First-principles data

At the HSE06 on r²SCAN geometries level, an O atom (bonded to 3 In; to 4 In without the defect; 2.78 Å from the defect) at interstitial H (charge -1; as a hydroxyl; nearest metals Ga at 2.3 Å, Ga at 2.5 Å, Zn at 2.8 Å, In at 2.9 Å and In at 3.0 Å) in amorphous-phase InGaZnO4 (remark: such values missed their lab check; a learned potential made the glass; it may ionize in a larger cell; metals trap two of the electrons, and in HSE06 such forms are almost never as stable as charge +1; includes a lasting rearrangement of the glass) shows a NQCC C_Q for ¹⁷O of 4.39 MHz.